We ran LDA on NaLaZr2O6 (I-42m) and found that its calculated min. direct gap is 3.802 eV.
We ran PBEsol on orthorhombic IrMoO5 (Amm2) (+2.4% biaxial (001) strain at constant perpendicular cell length) and found that its near-Fermi-level density of states (DOS, window half-width ≈ 0.2 eV) is 0.314 states/eV per atom, its strain energy is 25.16 meV atom⁻¹ and its average of the two in-plane principal stresses (tension taken as positive) is 12.59 GPa.